DFT results

4H-SiC (P63mc, #186), O dopant on a C site, 4H, C(h) site, q = 0, O off-center, defect density 1e20 cm⁻³, orientational average by HSE06 (partly with r2SCAN force constants) + T-matrix and Boltzmann transport (remark: the same calculation in r2SCAN missed its lab check; from a small supercell, whose images affect the defect strongly) → lattice thermal conductivity at 300 K (with only the defect's mass change) 467 W/(m K), lattice thermal conductivity at 300 K (with only the defect's force-constant change) 165 W/(m K)